DFT results

Ni₂AuSn(101) surface (I4/mmm, no. 139), film 4.4 angstroms in thickness by hybrid DFT (HSE06) (remark: doubtful: it includes the strain energy of another functional's geometry) → surface energy 1.1 J/m²
Pd3AuSn2Sb6 (R-3), (0001) surface, 7.5 Å film by PET-OMAD-S (machine-learned potential) → surface energy 1.0 J/m²
W3Mo2Ge2Si8 (C2/m), (001) surface, 11.4 Å film by DFT (PBEsol) → surface energy 2.5 J/m²
Ti₃Mo₂Pt(010) surface (Cmmm, no. 65), film 6.6 angstroms in thickness by MACE-MPA-0 (machine-learned potential) → surface energy 1.9 J/m²
In₄PAs₂Sb(100) surface (I4̄2m, no. 121), film 12.3 angstroms in thickness by DFT (r2SCAN) → surface energy 1.0 J/m²
Hf₂TiN(100) surface (Immm, no. 71), film 11.3 angstroms in thickness by PET-MAD-S 1.6 (machine-learned potential) → surface energy 2.5 J/m²
Mg₆AuZn(100) surface (I4/mmm, no. 139), film 11.4 angstroms in thickness by mBEEF (remark: doubtful: it includes the strain energy of another functional's geometry) → surface energy 0.8 J/m²
Cs2Al2P2S (C2/m), (010) surface, 9.9 Å film by hybrid DFT (HSE06) → surface energy 0.4 J/m²
Sr₂Rh(111) surface (Fm3̄m, no. 225), film 8.3 angstroms in thickness by SCAN+rVV10 (remark: doubtful: it includes the strain energy of another functional's geometry) → surface energy 0.6 J/m²
CoPt2 (I4/mmm), (110) surface, 9.6 Å film by GAM (remark: doubtful: it includes the strain energy of another functional's geometry) → surface energy 1.9 J/m²
Mo₂Al(101̄1) surface (P3̄m1, no. 164), film 11.0 angstroms in thickness by DFT (r2SCAN) → surface energy 2.5 J/m²
Ba₃Al₂Sn₂(100) surface (Immm, no. 71), film 6.9 angstroms in thickness by DFT (r2SCAN) → surface energy 0.8 J/m²
Au₂AgIn(100) surface (I4̄m2, no. 119), film 10.2 angstroms in thickness by r²SCAN+SOC (remark: doubtful: it includes the strain energy of another functional's geometry) → surface energy 1.0 J/m²
Os₂B₃(101̄0) surface (P6₃/mmc, no. 194), film 7.6 angstroms in thickness by r²SCAN+SOC (remark: doubtful: it includes the strain energy of another functional's geometry) → surface energy 2.7 J/m²
Ag₂CdGeSe₃Te(010) surface (Cm, no. 8), film 16.8 angstroms in thickness by HISS (remark: doubtful: it includes the strain energy of another functional's geometry) → surface energy 0.3 J/m²
Pb₂HgS₂I₂(010) surface (C2/m, no. 12), film 8.9 angstroms in thickness by DFT (r2SCAN) → surface energy 0.2 J/m²
BaH₂TeO₂F₄(100) surface (Pmn2₁, no. 31), film 16.4 angstroms in thickness by hybrid DFT (HSE06) → surface energy 0.2 J/m²
Y₃MnAl₃Si₂(101̄0) surface (P6̄2m, no. 189), film 17.7 angstroms in thickness by HSE03 (remark: not the ground state; doubtful: it includes the strain energy of another functional's geometry) → surface energy 1.4 J/m²
rubidium perrhenate (RbReO₄) (I4₁/a, no. 88), (001)-oriented surface, film 13.0 angstroms in thickness by hybrid DFT (HSE06) → surface energy 0.1 J/m²
InAu2Sb (P4/mmm), (110) surface, 11.2 Å film by PET-MAD-S 1.6 (machine-learned potential) → surface energy 0.4 J/m²
VIr₃In₂(101) surface (P4/mmm, no. 123), film 8.4 angstroms in thickness by PET-MAD-S 1.6 (machine-learned potential) → surface energy 2.0 J/m²
Ru₂AgCu₃(110) surface (Amm2, no. 38), film 4.4 angstroms in thickness by DFT-LDA → surface energy 1.9 J/m²
W₃MoCr₂(101) surface (P4/mmm, no. 123), film 5.8 angstroms in thickness by r²SCAN+rVV10 → surface energy 3.8 J/m²
LaSO(110) surface (Cmce, no. 64), film 10.7 angstroms in thickness by DFT (PBEsol) → surface energy 1.0 J/m²